Calculated properties

Compound, Space group, Method, Remark, ΔE_mix vs. P63/mmc Ti and P63/mmc Co [meV/atom]
CoTi₅, "R3̄m, #166", PET-OMat-S (machine-learned potential), doubtful: the cell and its end members may not have kept one structure, -101.6
CoTi, "R3̄m, #166", PET-OMat-S (machine-learned potential), doubtful: the cell and its end members may not have kept one structure, -349.3